Simulation summary

Calculations on BaMgSbH (P4/nmm) with derived from G₀W₀@r2SCAN (with r2SCAN's spin-orbit coupling added) yield a calculated absolute deviation of the G0W0 bandgap with spin-orbit coupling from 1.7 eV of 0.04 eV. Calculations on BaGaSnH (P3m1) with derived from G₀W₀@r2SCAN (with r2SCAN's spin-orbit coupling added) yield a calculated absolute deviation of the G0W0 bandgap with spin-orbit coupling from 1.7 eV of 1.04 eV. With derived from G₀W₀@r2SCAN (with r2SCAN's spin-orbit coupling added), we obtain for MgIn$_2$SnP$_4$ (I$\bar{4}$) a calculated absolute deviation of the G0W0 bandgap with spin-orbit coupling from 1.7 eV of 0.00 eV. Calculations on BiSI (Pmmn) with derived from G₀W₀@r2SCAN (with r2SCAN's spin-orbit coupling added) yield a calculated absolute deviation of the G0W0 bandgap with spin-orbit coupling from 1.7 eV of 0.04 eV. Calculations on Tl2PtCl6 (Fm-3m) with derived from G₀W₀@r2SCAN (with r2SCAN's spin-orbit coupling added) yield a calculated absolute deviation of the G0W0 bandgap with spin-orbit coupling from 1.7 eV of 1.79 eV. With derived from G₀W₀@r2SCAN (with r2SCAN's spin-orbit coupling added), we obtain for BiSeI (Pnma) a calculated absolute deviation of the G0W0 bandgap with spin-orbit coupling from 1.7 eV of 0.09 eV. Calculations on BiSF (P4/nmm) with derived from G₀W₀@r2SCAN (with r2SCAN's spin-orbit coupling added) yield a calculated absolute deviation of the G0W0 bandgap with spin-orbit coupling from 1.7 eV of 0.27 eV. With derived from G₀W₀@r2SCAN (with r2SCAN's spin-orbit coupling added), we obtain for SbTeCl (P3m1) a calculated absolute deviation of the G0W0 bandgap with spin-orbit coupling from 1.7 eV of 0.23 eV. With derived from G₀W₀@r2SCAN (with r2SCAN's spin-orbit coupling added), we obtain for SbSeBr (P3m1) a calculated absolute deviation of the G0W0 bandgap with spin-orbit coupling from 1.7 eV of 0.36 eV. With derived from G₀W₀@r2SCAN (with r2SCAN's spin-orbit coupling added), we obtain for GaP a calculated absolute deviation of the G0W0 bandgap with spin-orbit coupling from 1.7 eV of 0.69 eV.